Crystal & Space group & Functional & Result \\
\hline
scandium aluminum silicide ScAl2Si & #139 & HISS+SOC & density of states within about 0.2 eV of the Fermi level 0.224 states/eV per atom; mean Fermi velocity 9.718 10⁵ m/s \\
BaAsO3 & #160 & r2SCAN+D4 & mean electron mass 0.48 m_e \\